Simulation summary

RuO4(ads) on O-precovered Ru(10-15) with an O areal density of 8.9 × 10^14 cm⁻², slab area 1.35 × 10⁻¹⁴ cm² per cell / rev-vdW-DF2 (remark: the layer rearranges into a higher form than its reference, and a lower one may exist; the search may have missed a lower arrangement of the layer) / shortest bond from adsorbate Ru to surface Ru: 2.63 Å / shortest bond from adsorbate O to surface Ru: 1.87 Å / longest Ru-O bond length within the adsorbate: 2.07 Å